Calculated properties

Ga4SeS3Te2 (space group Cm); DFT-PBEsol; polycrystalline shear wave velocity: 2.042 km/s; θD from elastic constants: 227.3 K
orthorhombic Ba3Au3In6Si2Ge (space group Fmm2); PET-OMat-S (machine-learned potential); polycrystalline shear wave velocity: 1.795 km/s; θD from elastic constants: 200.5 K
Ag2Al2STe3 (space group C2); DFT-PBEsol; polycrystalline shear wave velocity: 1.868 km/s; θD from elastic constants: 207.7 K
monoclinic ZnHg3S2Se2 (space group C2); MACE-MPA-0 (machine-learned potential); polycrystalline shear wave velocity: 1.522 km/s; θD from elastic constants: 169.8 K
monoclinic Au8Ag2InGa (space group C2/m); PET-MAD-S 1.6 (machine-learned potential); polycrystalline shear wave velocity: 0.936 km/s; θD from elastic constants: 121.5 K
tetragonal HfUN2 (space group P4/mmm); DFT-PBEsol; polycrystalline shear wave velocity: 3.058 km/s; θD from elastic constants: 435.9 K
orthorhombic Rb3Na6Sb2AsO12 (space group I222); MACE-MPA-0 (machine-learned potential); polycrystalline shear wave velocity: 2.216 km/s; θD from elastic constants: 283.5 K
monoclinic In4AlGa3N2As6 (space group Cm); PET-OMat-S (machine-learned potential); polycrystalline shear wave velocity: 2.553 km/s; θD from elastic constants: 298.9 K
Si6CSn4Ge (space group P1); SevenNet-0 (machine-learned potential); polycrystalline shear wave velocity: 2.264 km/s; θD from elastic constants: 267.8 K
Zr4Cu2Au2AlGa3 (space group Cmm2); DFT-PBEsol; polycrystalline shear wave velocity: 2.621 km/s; θD from elastic constants: 328.0 K
monoclinic ordered Mo1.5W0.5S3 (space group Pm); SevenNet-l3i5 (machine-learned potential); polycrystalline shear wave velocity: 2.470 km/s; θD from elastic constants: 321.4 K
monoclinic In3Al6B2C (space group C2/m); DFT (r2SCAN); polycrystalline shear wave velocity: 2.751 km/s; θD from elastic constants: 352.2 K
monoclinic MgY2Zn2Cd2 (space group C2/m); hybrid DFT (HSE06); polycrystalline shear wave velocity: 2.150 km/s; θD from elastic constants: 253.3 K
monoclinic Ag3Br3Cl2 (space group Cm); PET-OMat-S (machine-learned potential); polycrystalline shear wave velocity: 1.152 km/s; θD from elastic constants: 123.6 K
monoclinic Y2ScC (space group C2/c); PET-OMAD-S (machine-learned potential); polycrystalline shear wave velocity: 2.783 km/s; θD from elastic constants: 325.9 K
Sr6SiGeN6 (space group R3); MACE-MPA-0 (machine-learned potential); polycrystalline shear wave velocity: 2.885 km/s; θD from elastic constants: 358.6 K